Simulation summary

Task: estimate the transition-state theory on r²SCAN+rVV10 (no better than guessing on published processes) result for the initial uptake of tetrakis(dimethylamido)hafnium after the inhibitor butylphosphonic acid (100 Pa; a full layer wherever it stays) on TiN(111) with a full O layer on the sites of the next N layer and one third of the O terminated by H, versus amorphous HfO2 (6.7 OH/nm²) (partial pressure of the precursor: 10 Pa) (remark: this method missed its lab check on sticking probabilities; first steps on ideal surfaces, not a film's selectivity; one patch of a glass that a learned potential made; this approach missed its lab check on selectivity; uptake on HfO2 is rough; uptake on oxidised TiN is rough).
Answer: decades of uptake selectivity, oxidised TiN over HfO2, at 150 °C 7.7, decades of uptake selectivity, oxidised TiN over HfO2, at 250 °C 8.5 and decades of uptake selectivity, oxidised TiN over HfO2, at 350 °C 9.0